{"compound": "Ag3TiS4", "space_group": "P-43m", "method": "DFT (PBEsol)", "DOS within ~0.2 eV of E_F [states/eV per atom]": 0.620, "arithmetic mean of the Voigt and Reuss shear moduli [GPa]": 10.74, "polycrystalline Young's modulus (Hill) [GPa]": 28.85, "C11 [GPa]": 59.84, "C12 [GPa]": 15.92, "C44 [GPa]": 6.36}
{"compound": "TaKAs2", "space_group": "I-42d", "system": "(001) biaxial strain, ε = -0.8%", "method": "GW (G0W0@HSE06)", "computed lowest direct bandgap [eV]": 1.209}